DFT (r2SCAN) predicts that La3YSn12 (P4/mmm) has a bulk modulus of 60 GPa.